the ZrCo6Si6(10-11) surface (P6/mmm, No. 191) (film thickness 11.0 Å) was studied in PBEsol, where its mean distance to the nearest neighbour equals 2.328 Å, its distance between the film's outermost nuclei equals 9.847 Å and its shortest distance between two atoms equals 2.258 Å. Within HSE06, the MgPbSe2(11-20) surface (R3m, No. 160) (film thickness 10.0 Å) is found to have a mean distance to the nearest neighbour of 2.663 Å, a distance between the film's outermost nuclei of 9.900 Å and a shortest distance between two atoms of 2.533 Å.